Computed values

crystal  symmetry  theory  mean distance from Zn to its 12 nearest neighbours [Å]
ZnIr2Pd5  Imma  DFT-r2SCAN  2.743
Zn2Ag3  C2/m  DFT-r2SCAN  2.827